DFT results

Within r²SCAN, CsIn3O5 [Pnma, #62] is found to have a Cs 5p electron count per atom (filled states) of 5.9, a centroid of the occupied Cs 5p PDOS (E_VBM = 0) of -6.96 eV, an In 5s electron count per atom (filled states) of 0.6, a centroid of the occupied In 5s PDOS (E_VBM = 0) of -4.35 eV, an In 5p electron count per atom (filled states) of 0.7 and a centroid of the occupied In 5p PDOS (E_VBM = 0) of -2.69 eV.

K2O12TeW3 [P21/c, #14] was studied in r²SCAN, where its K 3p electron count per atom (filled states) equals 6.0, its centroid of the occupied K 3p PDOS (E_VBM = 0) equals -11.38 eV, its W 5d electron count per atom (filled states) equals 3.1, its centroid of the occupied W 5d PDOS (E_VBM = 0) equals -4.32 eV, its Te 5s electron count per atom (filled states) equals 1.3 and its centroid of the occupied Te 5s PDOS (E_VBM = 0) equals -7.46 eV.